Computed values

formula, system, functional, remark, result
a-Si3N4 with an areal density of 4.3 per nm² for NH2 and 4.3 per nm² for NH, "reaction NH2* + PhSH → SPh* + NH3 (PhSH = benzenethiol), 1.16 nm² periodic slab, gas held at 10 Pa", transition-state theory on ωB97M-V//r2SCAN+rVV10, r2SCAN+rVV10 missed its lab check on sticking probabilities; a lower path may exist; its edge-sharing tetrahedra may be unusually reactive; one patch of a glass that a learned potential made; the slab has a lower form, "Arrhenius E_a of the reaction from the adsorbed state at 250 °C 1.08 eV; log10 k_fwd (k_fwd in s⁻¹, adsorbed reactant) at 250 °C 1.7; lg(k_rev/s⁻¹), T = 250 °C 5.9; log10 of the reactive uptake coefficient at 250 °C -8.3"
clean (111) facet of Cu, "reaction RuCp2 → C10H9Ru* + H* (by C-H scission; RuCp2 = bis(cyclopentadienyl)ruthenium) at a full inhibitor layer of aniline (bound by aniline → C6H6N* + ½ H2; 5.4 per nm²), less one molecule per cell,, 1.48 nm² periodic slab, gas held at 10 Pa", transition-state theory on rev-vdW-DF2//r2SCAN+rVV10, not checked against measurements; a higher saddle may lie on the way; with estimated vibrations, "Arrhenius E_a of the reaction from the adsorbed state at 250 °C 3.52 eV; log10 k_fwd (k_fwd in s⁻¹, adsorbed reactant) at 250 °C -21.2; lg(k_rev/s⁻¹), T = 250 °C 5.3; log10 of the reactive uptake coefficient at 250 °C -33.4"
amorphous Al2O3 surface with an OH density of 7.2 nm⁻², "reaction O-H* + SiCl4 → O-SiCl3* + HCl, 1.11 nm² periodic slab, gas held at 10 Pa", transition-state theory on r2SCAN+rVV10, this method missed its lab check on sticking probabilities; a higher saddle may lie on the way; includes a surface proton's move; one patch of a glass that a learned potential made; other bonds change too; the slab has a lower form, "Arrhenius E_a of the reaction from the adsorbed state at 250 °C 0.17 eV; log10(A / s⁻¹) for the reaction from the adsorbed state at 250 °C 12.5; log10 k_fwd (k_fwd in s⁻¹, adsorbed reactant) at 250 °C 10.9"
bare (100) face of TiN, "reaction [C4H9S]* + Ru(EtCp)(dmpd) → dmpd* + [C4H9S]Ru(EtCp) (Ru(EtCp)(dmpd) = (2,4-dimethylpentadienyl)(ethylcyclopentadienyl)ruthenium) at a full inhibitor layer of butanethiol (bound by BuSH → C4H9S* + ½ H2; 5.6 per nm²), less one molecule per cell,, 1.78 nm² periodic slab, gas held at 10 Pa", transition-state theory on rev-vdW-DF2//r2SCAN+rVV10, "not checked against measurements; from a constrained structure, not a true saddle; its electronic state is in doubt; the reference layer relaxed to a lower form; with estimated vibrations", "Arrhenius E_a of the reaction from the adsorbed state at 250 °C 6.03 eV; log10 k_fwd (k_fwd in s⁻¹, adsorbed reactant) at 250 °C -44.5"
amorphous SiO2 with 4.1 OH per nm², "reaction O-H* + RuCp2 → O-Ru(C5H5)* + CpH (RuCp2 = bis(cyclopentadienyl)ruthenium), 1.45 nm² cell, gas at 10 Pa", transition-state theory on r2SCAN+rVV10, this method missed its lab check on sticking probabilities; one patch of a glass that a learned potential made; the adsorbed and transition states count from slightly different forms of the surface; the reference surface relaxed to a lower form; the slab has a lower form, "Arrhenius E_a of the reaction from the adsorbed state at 250 °C 1.55 eV; log10(A / s⁻¹) for the reaction from the adsorbed state at 250 °C 11.9; log10 k_fwd (k_fwd in s⁻¹, adsorbed reactant) at 250 °C -3.1"
bare Mo(110), "reaction Ru(tmm)(CO)3 → C7H5O3Ru* + H* (by C-H scission; Ru(tmm)(CO)3 = tricarbonyl(trimethylenemethane)ruthenium) at a full inhibitor layer of 3-hexyne (bound by hexyne → C6H9* + ½ H2; 3.3 per nm²), less one molecule per cell,, 1.54 nm² cell, gas at 10 Pa", transition-state theory on r2SCAN+rVV10, not checked against measurements; an unconfirmed saddle; with estimated vibrations, "Arrhenius E_a of the reaction from the adsorbed state at 250 °C 1.53 eV; log10(A / s⁻¹) for the reaction from the adsorbed state at 250 °C 13.1; log10 k_fwd (k_fwd in s⁻¹, adsorbed reactant) at 250 °C -1.6; lg(k_rev/s⁻¹), T = 250 °C 0.8; log10 of the reactive uptake coefficient at 250 °C -2.5"
clean (110) facet of W, "reaction MoCp2H2 → MoH(C5H5)2* + H* (MoCp2H2 = bis(cyclopentadienyl)dihydridomolybdenum) at a full inhibitor layer of acetic acid (bound by AcOH → C2H3O2* + ½ H2; 7.4 per nm²), 1.48 nm² periodic slab, gas held at 10 Pa", transition-state theory on optB88-vdW//r2SCAN+rVV10, "not checked against measurements; from a constrained structure, not a true saddle; the inhibitors move aside, over an unknown barrier; with estimated vibrations", "Arrhenius E_a of the reaction from the adsorbed state at 250 °C 5.29 eV; log10 k_fwd (k_fwd in s⁻¹, adsorbed reactant) at 250 °C -38.7; log10 of the reactive uptake coefficient at 250 °C -51.0"
"amorphous WO3, OH coverage 4.1 nm⁻² (native WOx model)", "reaction O-H* + Ru(acac)2(CO)2 → O-Ru(acac)(CO)2* + Hacac (Ru(acac)2(CO)2 = bis(acetylacetonato)dicarbonylruthenium), 1.46 nm² periodic slab, gas held at 10 Pa", transition-state theory on HSE06-D3(BJ)//r2SCAN+rVV10, r2SCAN+rVV10 missed its lab check on sticking probabilities; a higher saddle may lie on the way; one patch of a glass that a learned potential made; the saddle covers only part of the step, "Arrhenius E_a of the reaction from the adsorbed state at 250 °C 0.57 eV; log10 k_fwd (k_fwd in s⁻¹, adsorbed reactant) at 250 °C 7.9; lg(k_rev/s⁻¹), T = 250 °C 8.9; log10 of the reactive uptake coefficient at 250 °C -1.3"
pristine Si0.5Ge0.5(100) with tilted dimers in a p(2×2) arrangement, "reaction AsH3 → AsH2* + H*, 1.22 nm² periodic slab, gas held at 10 Pa", transition-state theory on r2SCAN+rVV10, this method missed its lab check on sticking probabilities; a lower path may exist; one random arrangement of the alloy, "Arrhenius E_a of the reaction from the adsorbed state at 250 °C 0.23 eV; log10(A / s⁻¹) for the reaction from the adsorbed state at 250 °C 12.5; log10 k_fwd (k_fwd in s⁻¹, adsorbed reactant) at 250 °C 10.3; lg(k_rev/s⁻¹), T = 250 °C 2.3; log10(r_fwd / s⁻¹) per site at 250 °C, reverse reaction neglected 4.4"
clean (0001) facet of Co, "reaction MoCl5 → MoCl4* + Cl* at a full inhibitor layer of acetylacetone (enol) (bound by Hacac → C5H7O2* + ½ H2; 2.7 per nm²), 1.47 nm² periodic slab, gas held at 10 Pa", transition-state theory on rev-vdW-DF2//r2SCAN+rVV10, "not checked against measurements; each molecule is taken to wait as the bound ion; from a constrained structure, not a true saddle; the adsorbed precursor is ionized, so this holds only at about one per cell; the top may be a constrained point on the way into the layer; with estimated vibrations", "Arrhenius E_a of the reaction from the adsorbed state at 400 °C 0.55 eV; log10 k_fwd (k_fwd in s⁻¹, adsorbed reactant) at 400 °C 8.0; log10(r_fwd / s⁻¹) per site at 400 °C, reverse reaction neglected 2.9"
"Si(100)-(2×1), with one H on each dimer atom, carrying the product of MoO2Br2 → MoOBr2(H)* + O* (with what it took from the surface in brackets)", "reaction MoHOBr2* + H2 → MoH2OBr* + HBr, 1.18 nm² periodic slab, gas held at 10 Pa", transition-state theory on r2SCAN+rVV10, not checked against measurements, "Arrhenius E_a of the reaction from the adsorbed state at 250 °C 0.77 eV; log10(A / s⁻¹) for the reaction from the adsorbed state at 250 °C 9.7; log10 k_fwd (k_fwd in s⁻¹, adsorbed reactant) at 250 °C 2.2; lg(k_rev/s⁻¹), T = 250 °C 9.4; log10 of the reactive uptake coefficient at 250 °C -10.3"
"Cu2O(100) with 5.6 bridging OH per nm² (a model of copper's native oxide), carrying the product of RuCp2 → C10H9Ru* + H* (by C-H scission, and then H2O leaves to the gas, taking the surface's OH with it)", "reaction Ru(C5H5)(C5H4)* + H2 → RuH(C5H4)* + CpH, 1.43 nm² periodic slab, gas held at 10 Pa", transition-state theory on rev-vdW-DF2//r2SCAN+rVV10, not checked against measurements; the precursor's own reaction is doubtful, "Arrhenius E_a of the reaction from the adsorbed state at 250 °C 1.56 eV; log10 k_fwd (k_fwd in s⁻¹, adsorbed reactant) at 250 °C -4.1; lg(k_rev/s⁻¹), T = 250 °C 11.7; −k_B d ln k_des/d(1/T) of the gaseous product at 250 °C 1.04 eV; common logarithm of k_des in s⁻¹ for the volatile product at 250 °C 7.9; log10 of the reactive uptake coefficient at 250 °C -20.5"